First-principles data

When Sn4Cu (Ccce, No. 68) (+3% biaxial strain in the (010) plane) is calculated with DFT-PBEsol (remark: doubtful: the k-mesh, or the interpolation on it, may be too coarse), the lattice parameter b is 11.35 Å, the density is 7.523 g/cm^3, the average distance from each atom to its closest neighbor is 2.764 Å, the minimum distance from Cu to its nearest neighbors is 2.764 Å, the distance from Cu to its farthest first-shell neighbor is 2.819 Å and the (010) out-of-plane strain is -4.000 %.
When NaLiC2 (Imm2) (+3% biaxial strain in the (010) plane) is calculated with DFT-PBE, the lattice parameter b is 5.033 Å, the c-axis lattice parameter is 6.153 Å, the density is 1.390 g/cm^3, the average distance from each atom to its closest neighbor is 1.821 Å and the (010) out-of-plane strain is -1.252 %.